Computed values

r²SCAN predicts that cleavage along the (110) plane of MgF2 [No. 136] (rutile structure, cleaved between atomic layers 0.69 Å apart, both surfaces F-terminated) (remark: not checked against measurements) has a relaxed cleavage energy (sum over both faces, 1×1 cell) of 1.593 J m⁻², an ideal work of separation W_sep to create two unrelaxed surfaces of 1.992 J m⁻², a theoretical cohesive strength for rigid-block separation of 14.9 GPa, an opening displacement at peak traction of 0.4 angstrom and a rigid separation energy per cut bond of 1.23 eV.

PBEsol on rescaled r2SCAN geometries gives cleavage along the (111) plane of CoSi2 [No. 225] (CaF2-type, interlayer spacing 1.53 Å at the cut, Si termination on both faces) (remark: not checked against measurements) a relaxed cleavage energy (sum over both faces, 1×1 cell) of 3.42 J m⁻², an ideal work of separation W_sep to create two unrelaxed surfaces of 3.52 J m⁻² and a critical stress σ_c for rigid cleavage, estimated at the r²SCAN peak-stress opening of 30.2 GPa.

RPBE on rescaled r2SCAN geometries gives (111) cleavage through a layer of substitutional Rh on Al sites in Al [No. 225] (3.63 Rh atoms/nm² (1 per 4 primitive surface cells), charge-neutral supercell, cleaved between atomic layers 2.30 Å apart) (remark: not checked against measurements) a relaxed cleavage energy (sum over both faces) of 1.572 J m⁻².

r2SCAN+rVV10 on r2SCAN geometries gives cleavage along the (-111) plane of HfO2 [No. 14] (baddeleyite polymorph, lattice parameters a < b < c, monoclinic angle 100°, split between atomic planes spaced by 0.67 Å to give two oxygen-terminated surfaces) (remark: not checked against measurements) a relaxed cleavage energy (sum over both faces, 1×1 cell) of 3.03 J m⁻², an ideal work of separation W_sep to create two unrelaxed surfaces of 3.90 J m⁻² and a critical stress σ_c for rigid cleavage, estimated at the r²SCAN peak-stress opening of 30.2 GPa.

HSE06 on r2SCAN geometries predicts that cleavage along the (211) plane of NaCl [No. 225] (sodium and chlorine in the top layer of each fracture surface, split between planes spaced 1.14 Å apart) (remark: not checked against measurements) has a relaxed cleavage energy (sum over both faces, 1×1 cell) of 0.905 J m⁻².

RPBE on rescaled r2SCAN geometries predicts that cleavage through a sheet of Ir on Cu sites in the (111) plane of Cu [Fm-3m] (4.52 Ir per nm² or 1 per 4 primitive cells of the plane, neutral cell, cut between atomic planes 2.06 Å apart) (remark: not checked against measurements) has a relaxed cleavage energy (sum over both faces) of 2.45 J m⁻².

RPBE on rescaled PBEsol geometries gives cleavage along the (100) plane of Fe [No. 229] (cleaved between atomic layers spaced 1.39 Å apart) (remark: not checked against measurements) a relaxed cleavage energy (sum over both faces, 1×1 cell) of 4.39 J m⁻², an ideal work of separation W_sep to create two unrelaxed surfaces of 4.42 J m⁻² and a maximum traction under rigid separation (estimated at the PBEsol peak-traction opening) of 30.3 GPa.

r²SCAN gives cleavage along the (110) plane of Ag [No. 225] (cleaved between atomic layers spaced 1.45 Å apart) (remark: not checked against measurements) a relaxed cleavage energy (sum over both faces, 1×1 cell) of 2.14 J m⁻², an ideal work of separation W_sep to create two unrelaxed surfaces of 2.20 J m⁻², a theoretical cohesive strength for rigid-block separation of 12.2 GPa, an opening displacement at peak traction of 0.6 angstrom and a rigid separation energy per cut bond of 0.27 eV.

r²SCAN gives cleavage along the (01-12) plane of SiC [No. 186] (4H stacking, atoms of the cut plane partitioned between the two halves, both ending in carbon) (remark: not checked against measurements; may depend on the slab's thickness) a relaxed cleavage energy (sum over both faces, 1×1 cell) of 6.89 J m⁻².

r2SCAN+rVV10 on r2SCAN geometries gives cleavage fracture along a (0001) sheet of H_i defects in Ru [No. 194] (3.95 H atoms/nm² (1 per 4 primitive surface cells), charge-neutral supercell, cleaved between atomic layers 2.13 Å apart) (remark: not checked against measurements) a relaxed cleavage energy (sum over both faces) of 5.91 J m⁻².

PBEsol on rescaled r2SCAN geometries gives cleavage on the (10-11) plane of Be [P63/mmc] (cut between atomic planes 1.43 Å apart) (remark: not checked against measurements) a relaxed cleavage energy (sum over both faces, 1×1 cell) of 4.15 J m⁻², an ideal work of separation W_sep to create two unrelaxed surfaces of 4.24 J m⁻² and a critical stress σ_c for rigid cleavage, estimated at the r²SCAN peak-stress opening of 37.0 GPa.

r2SCAN+rVV10 on rescaled PBEsol geometries gives cleavage through a sheet of Zn on Co sites in the (0001) plane of Co [P63/mmc] (4.78 Zn per nm² or 1 per 4 primitive cells of the plane, neutral cell, cut between atomic planes 1.98 Å apart) (remark: not checked against measurements) a relaxed cleavage energy (sum over both faces) of 4.50 J m⁻².

RPBE on rescaled r2SCAN geometries predicts that cleavage along the (100) plane of NiSi [No. 62] (MnP-type structure, axes b < a < c, cut between atomic planes 0.87 Å apart, with Ni outermost on one side and Si on the other, reconstructed in a cell of 5.56 × 6.69 Å) (remark: not checked against measurements; may be of another magnetic state) has a work of cleavage into two relaxed surfaces with the energetically most favourable structure found at the r2SCAN level of 3.36 J m⁻².

PBEsol on rescaled r2SCAN geometries predicts that cleavage on the (210) plane of Si [Fd-3m] (cut between atomic planes 0.61 Å apart) (remark: not checked against measurements; may be of another magnetic state) has a relaxed cleavage energy (sum over both faces, 1×1 cell) of 3.13 J m⁻², an ideal work of separation W_sep to create two unrelaxed surfaces of 4.29 J m⁻² and a critical stress σ_c for rigid cleavage, estimated at the r²SCAN peak-stress opening of 28.7 GPa.

PBEsol on rescaled r2SCAN geometries gives cleavage along the (110) plane of ZrC [No. 225] (zirconium and carbon in the top layer of each fracture surface, split between planes spaced 1.67 Å apart) (remark: not checked against measurements) a relaxed cleavage energy (sum over both faces, 1×1 cell) of 7.12 J m⁻², an ideal work of separation W_sep to create two unrelaxed surfaces of 7.63 J m⁻² and a critical stress σ_c for rigid cleavage, estimated at the r²SCAN peak-stress opening of 46.2 GPa.

r2SCAN+rVV10 on r2SCAN geometries predicts that cleavage along the (110) plane of TiC [No. 225] (cleaved with a step, in-plane cell dimensions 4.33 × 6.12 Å) (remark: not checked against measurements) has a work of cleavage into two relaxed surfaces with the energetically most favourable structure found at the r2SCAN level of 6.31 J m⁻².